r2SCAN+rVV10 gives Ru2CoAgAl6 (Amm2) an average DOS within approximately ±0.2 eV of the Fermi level of 0.353 states/eV per atom.
GGA-PBEsol predicts that La4PTe3 (R-3m) has an average DOS within approximately ±0.2 eV of the Fermi level of 0.515 states/eV per atom and a ΔE (vs. Cmmm phase) of 0.70 meV/atom.
GGA-PBEsol gives Rh5NiCu4 (P3m1) (fixed Co5NiCu4 cell) an average DOS within approximately ±0.2 eV of the Fermi level of 1.031 states/eV per atom.
SOGGA predicts that HfFeIr2Co2Al2 (P-4m2) has an average DOS within approximately ±0.2 eV of the Fermi level of 0.681 states/eV per atom, a spin polarization near the Fermi level of -33.76 % and a largest on-site spin moment of 2.902 Bohr magnetons.